Calculated properties

r2SCAN meta-GGA predicts that SnNb2C MAX phase [No. 194] has a net magnetization of 0.00 Bohr magnetons per atom.
PBEsol+DMFT at 600 K predicts that triclinic CoLiBO3 [No. 2] (double counting: following, kelvin: 600) has a spectral weight on magnetic ions normalised to the total at the poorer edge of the DMFT energy gap, assigned 0 if there is no gap or a broad band sets it of 88 % and a mean persistent Co moment (DMFT) of 2.9 μB.
r2SCAN meta-GGA gives cubic Pd4CeSb12 [No. 204] a formation energy per atom of -0.32 eV atom⁻¹.
r2SCAN+rVV10 predicts that monoclinic Cs2OHI [No. 11] has a density of 4.08 g/cm³, a signed distance to the hull of all other phases (positive above) of 22 meV/atom and a cohesive energy (E_coh) of 3.22 eV atom⁻¹.
DFT (PBE) gives cubic Sn4Al3Pt3 [No. 229] a net magnetization of 0.00 Bohr magnetons per atom.
r2SCAN meta-GGA predicts that hexagonal BeKAs [No. 194] has a density of 3.01 g/cm³, a signed distance to the hull of all other phases (positive above) of 23 meV/atom and a cohesive energy (E_coh) of 3.04 eV atom⁻¹.
HSE06+D3 gives Pb2PdCl6 [P21/c] a calculated energy band gap of 2.99 eV.
HSE06 hybrid DFT predicts that KNa3WO5 [C2/m] has a calculated lowest direct bandgap of 5.39 eV.